DFT results

With DD-r2SCANH with spin-orbit coupling, we obtain for NaZnP (P6<sub>3</sub>/mmc) a DD-r²SCANH direct–fundamental gap difference E<sub>g</sub>,dir − E<sub>g</sub> of 0.00 eV.